Calculated properties

3C-SiC:OV⁰ at ε = (+2, +2, −2)% by ΔSCF r2SCAN with Berry-phase dipoles → Stark dipole Δμz -0.561 D
NV⁻ in diamond at (+2, +2, +2)% strain by ΔSCF r2SCAN with Berry-phase dipoles → Stark dipole Δμz 1.89 D